gallium nitride (GaN) (P6₃mc), ordered alloy with B substituting for 1 of 8 Ga atoms, WZ structure, P3m1 Ga₇BN₈ cell, charge state q = 0, tension ∥ [0001], other σij = 0 by r2SCAN => length of the most stretched B–N bond at 8.1% tensile strain 1.894 angstrom, length of the most stretched B–N bond at 8.4% tensile strain 1.971 angstrom, length of the most stretched B–N bond at 8.8% tensile strain 2.086 angstrom, length of the most stretched B–N bond at 10% tensile strain 2.456 angstrom